molybdenum (Im3̄m, #229), freestanding (110) thin film (t = 2.9 nm), 13 atomic layers thick, top surface covered by an ordered fluorine overlayer at 7.1 atoms nm⁻² by PBEsol on rescaled r2SCAN geometries → Fermi-level DOS normalized per conductor atom 0.645 states/(eV atom)
CuAl2 (I4/mcm), randomly placed Sn atoms on Al sites, 6.2 per 100 lattice sites, or 9% of the Al sites by r2SCAN on PBEsol geometries → electronic density of states at the Fermi energy, N(EF) 0.31 states/(eV atom)